DFT results

an isolated pair of neutral Zr and Cd atoms (lowest electronic state found, positive if the Cd end is positive) was studied in scalar-relativistic r2SCAN, where its dipole moment μ at an interatomic distance of 2.2 Å equals -1.15 D, its dipole moment μ at an interatomic distance of 2.4 Å equals -0.81 D, its dipole moment μ at an interatomic distance of 2.6 Å equals -0.66 D and its dipole moment μ at an interatomic distance of 2.8 Å equals -0.60 D.

Within PBE0-D3(BJ), gaseous P(OEt)3 is found to have a permanent dipole moment of 1.52 D, an energy of the highest occupied molecular orbital of -6.83 eV, a calculated energy difference between the LUMO and the HOMO of 6.71 eV, an E_ZPVE of 562.6 kJ/mol, a S°_298 of 482 J/(mol K) and a harmonic frequency of the strongest IR band of 1094 1/cm.

gaseous SbF2 was studied in PBE0-D3(BJ), where its permanent dipole moment equals 3.12 D, its energy of the highest occupied molecular orbital equals -6.34 eV, its calculated energy difference between the LUMO and the HOMO equals 3.28 eV, its E_ZPVE equals 8.8 kJ/mol, its S°_298 equals 287 J/(mol K) and its harmonic frequency of the strongest IR band equals 620 1/cm.

gaseous [AlCl2Br]2 was studied in PBE0-D3(BJ), where its permanent dipole moment equals 0.01 D, its energy of the highest occupied molecular orbital equals -8.91 eV, its calculated energy difference between the LUMO and the HOMO equals 7.61 eV, its E_ZPVE equals 26.6 kJ/mol, its S°_298 equals 482 J/(mol K) and its harmonic frequency of the strongest IR band equals 429 1/cm.

Within PBE0-D3(BJ), gaseous Sc(OAc)3 is found to have a permanent dipole moment of 0.17 D, an energy of the highest occupied molecular orbital of -8.57 eV, a calculated energy difference between the LUMO and the HOMO of 7.72 eV, an E_ZPVE of 404.9 kJ/mol, a S°_298 of 548 J/(mol K) and a harmonic frequency of the strongest IR band of 1524 1/cm.

Within ωB97X-D3(BJ), gaseous Cu(acac)Cl (acac: acetylacetonate) is found to have a permanent dipole moment of 6.90 D.

Within ωB97M-V without VV10//ωB97X-D3(BJ), gaseous TiCl3(NHMe) (name: trichloro(methylamido)titanium) is found to have a total dipole moment of 3.60 D.

gaseous WO2(OEt)2 (name: diethoxodioxotungsten) was studied in ωB97M-V without VV10//ωB97X-D3(BJ), where its total dipole moment equals 2.76 D.

gaseous W(NH2NH)F5 was studied in ωB97X-D3(BJ), where its permanent dipole moment equals 6.74 D.

gaseous AsH2I (name: iodoarsine) was studied in ωB97M-V without VV10//ωB97X-D3(BJ), where its total dipole moment equals 1.64 D.

gaseous SnHMe3 (name: hydridotrimethyltin) was studied in ωB97M-V without VV10//ωB97X-D3(BJ), where its total dipole moment equals 0.55 D.

gaseous InMe2(NH2) (name: amidodimethylindium) was studied in ωB97M-V without VV10//ωB97X-D3(BJ), where its total dipole moment equals 0.41 D.

Within ωB97M-V without VV10//ωB97X-D3(BJ), gaseous BCl(NH2)2 (name: diaminochloroborane) is found to have a total dipole moment of 2.78 D.

Within PBE0-D3(BJ), gaseous Al(nBu)Cl2 is found to have a permanent dipole moment of 3.03 D, an energy of the highest occupied molecular orbital of -8.09 eV, a calculated energy difference between the LUMO and the HOMO of 7.57 eV, an E_ZPVE of 329.0 kJ/mol, a S°_298 of 413 J/(mol K) and a harmonic frequency of the strongest IR band of 570 1/cm.

gaseous Nb(OEt)3 (name: triethoxoniobium) was studied in ωB97M-V without VV10//ωB97X-D3(BJ), where its total dipole moment equals 0.60 D.

Within ωB97M-V without VV10//ωB97X-D3(BJ), gaseous ZnCl2(AsH3) (name: (arsine)dichlorozinc) is found to have a total dipole moment of 5.33 D.

a two-atom system of uncharged F and Fe in free space (lowest electronic state found, positive if the Fe end is positive) was studied in scalar-relativistic r2SCAN, where its dipole moment μ at an interatomic distance of 0.9 Å equals -2.16 D, its dipole moment μ at an interatomic distance of 1 Å equals -1.77 D, its dipole moment μ at an interatomic distance of 1.1 Å equals -1.15 D, its dipole moment μ at an interatomic distance of 1.2 Å equals -0.16 D, its dipole moment μ at an interatomic distance of 1.3 Å equals 0.76 D and its dipole moment μ at an interatomic distance of 1.4 Å equals 1.50 D.

Within ωB97X-D3(BJ), gaseous RhH(acac)(CH3) (acac: acetylacetonate) is found to have a permanent dipole moment of 2.60 D.

Within PBE0-D3(BJ), gaseous RhCp(CO)2 is found to have a permanent electric dipole moment of 2.77 D, a HOMO level of -6.05 eV, a calculated ε_LUMO − ε_HOMO of 4.96 eV, a zero-point energy, E_ZPE of 266.1 kJ/mol and an absolute entropy at 298 K and standard pressure of 406 J/(mol K).

Within ωB97M-V without VV10//ωB97X-D3(BJ), gaseous AlMe(OiPr) (name: isopropoxo(methyl)aluminium) is found to have a total dipole moment of 0.58 D.

gaseous Zn(OtBu)2 (name: bis(tert-butoxo)zinc) was studied in ωB97M-V without VV10//ωB97X-D3(BJ), where its total dipole moment equals 1.47 D.

gaseous GeCl3(dmae) (name: trichloro(2-dimethylaminoethoxy)germane) was studied in ωB97M-V without VV10//ωB97X-D3(BJ), where its total dipole moment equals 7.17 D.

gaseous thiophene was studied in ωB97M-V without VV10//ωB97X-D3(BJ), where its total dipole moment equals 0.45 D.

gaseous Al(SiH3)(CH3)2 was studied in ωB97X-D3(BJ), where its permanent dipole moment equals 1.45 D.